DFT results

r2SCAN+rVV10 run on gurimite (Ba3O8V2), (01-15)-oriented surface finished: γ_surf = 0.79 J m⁻²
r2SCAN run on BaBi2Ta2O9 [Cmc21], (110) surface finished: r2SCAN molecular adsorption energy of H2 = -0.11 eV
r2SCAN run on rhombohedral Cd2O4Sn [R-3] finished: shear modulus μ = 21 GPa, elastic modulus = 59 GPa
r2SCAN run on ZrTi5C3 [C2/m], dilute Cd solute finished: E_sol(Cd) = 2.77 eV, ΔH_sol(Cd) at saturation = 3.15 eV, change in crystal volume on incorporating a single cadmium impurity = 4.0 Å3